Computed values

formula  symmetry  system  measured  method  remark  result
rock-salt HfN  Fm-3m  -  bulk modulus 306 GPa (rock salt)  PW91  -  B0 273 GPa
V5B2Si T2 phase  -  +2% biaxial strain parallel to (001)  -  PBEsol  -  near-Fermi-level density of states (DOS, window half-width ≈ 0.4 eV) 0.510 states/eV per atom; elastic strain energy 13.92 meV per atom; direction-averaged in-plane stress σip (positive for tension) 9.912 GPa
Y5InN6  C2/m, monoclinic  -  -  PBE  -  effective mass of electrons 0.26 mₑ
hexagonal dilithium peroxide  P63/mmc, hexagonal  +1.6% strain along [11-20], no Poisson relaxation  -  PBE  -  nearest-neighbor distance averaged over all atoms 1.808 Å; shortest O–X distance (X in the first shell) 1.550 Å; maximum first-shell bond length around oxygen 1.550 Å
Ag4C2N3F3  P-62m, hexagonal  -  -  r2SCAN+D4  doubtful: it includes the strain energy of another functional's geometry  formation energy per atom 0.36 eV atom⁻¹
Cu5NiSn2  Amm2, orthorhombic  -  -  SCAN  -  Fermi-level density of states 0.370 states/eV per atom
Sn3BrI5  P3m1, trigonal  at the lattice parameters of Ge3BrI5  -  rVV10  -  elastic modulus C33 55.19 GPa; elastic modulus C44 15.10 GPa; ν (Hill average) 0.358
PtNiGe2  Pmc21  -2.4% biaxial strain in the (001) plane  -  PBE  -  maximum first-shell bond length around nickel 2.546 Å; out-of-plane strain ε⊥ for the (001) orientation 2.994 %
Ga4TeSeS2  R3m  -  -  PBE+D4  -  theoretical direct gap Eg,dir 0.311 eV
MgAl  Pm-3m, cubic  -  -  PBE  -  density 2.193 g/cm3; nearest-neighbor distance averaged over all atoms 2.933 Å; cell length a 3.386 Å; min. NN distance for Al 2.933 Å
ordered PdSe0.5Te0.5  -  free-standing 2D crystal  -  HSEsol  -  theoretical VBM–CBM gap 0.00 eV
ZrTiWSi6  P2, monoclinic  +1.5% biaxial strain parallel to (001)  -  r2SCAN  -  average volume per atom 14.9 Å^3/atom
MgAl3  Cmmm, orthorhombic  -3% biaxial strain parallel to (001)  -  r2SCAN  doubtful  elastic strain energy 15.35 meV per atom
Co3NiCu4  C2, monoclinic  -1% biaxial strain parallel to (100)  -  PBEsol  -  near-Fermi-level density of states (DOS, window half-width ≈ 0.2 eV) 1.033 states/eV per atom; spin polarization P close to the Fermi level -67.96 %; largest on-site spin moment 1.555 Bohr magnetons; elastic strain energy 2.929 meV per atom; direction-averaged in-plane stress σip (positive for tension) -4.285 GPa
ordered W0.25Mo0.75Te2  Pmm2, orthorhombic  -1.6% biaxial strain parallel to (010)  -  rev-vdW-DF2  doubtful  effective mass of electrons 0.43 mₑ
ZnGeN2  R3m  -2% uniaxial strain along [0001]  unstrained ZnGeN2 (orthorhombic, Pna21): band gap 3.3 eV  LAK  -  theoretical VBM–CBM gap 0.00 eV
La2In3Sn2Pb  Pmmm  -  -  PBE  -  average volume per atom 28.0 Å^3/atom
Ti4V3N7  C2/m  -  -  PET-OMAD-S (machine-learned potential)  without LO-TO splitting  highest Γ-point phonon frequency 634 1/cm
ZnBi2SnO6  R3  +1.5% uniaxial strain along [11-20]  -  PBEsol  -  average volume per atom 13.4 Å^3/atom
CsGeI2Br  Pmmm  -  -  HSEsol  -  theoretical direct gap Eg,dir 2.397 eV
ordered Ga0.5Al0.5BN2  Cm, monoclinic  -3% biaxial strain parallel to (100)  -  r2SCAN  -  maximum first-shell bond length around gallium 1.893 Å; out-of-plane strain ε⊥ for the (100) orientation 1.519 %
thortveitite-type magnesium diarsenate  -  uniaxial strain ε = -1.6% along [100]  -  PBEsol  -  elastic strain energy 0.930 meV per atom; uniaxial tensile stress (negative in compression) -1.374 GPa
HfPtSi2  Pmc21, orthorhombic  -3.6% biaxial strain parallel to (010)  -  r2SCAN  -  cell length a 3.157 Å; unit-cell edge length b 6.932 Å; cell length c 5.820 Å; density 11.21 g/cm3; nearest-neighbor distance averaged over all atoms 2.521 Å; shortest Pt–X distance (X in the first shell) 2.426 Å
YLuO3  P3m1, trigonal  uniaxial strain ε = +0.8% along [0001]  -  PBEsol  -  total (electronic + ionic) dielectric constant 19.3